Simulation summary

## Cu2ZnSnS4 in Pmn21, Ga substituting for Zn, 1 in 4
MACE-MPA-0 (machine-learned potential) results
energy of substitution: 0.16 eV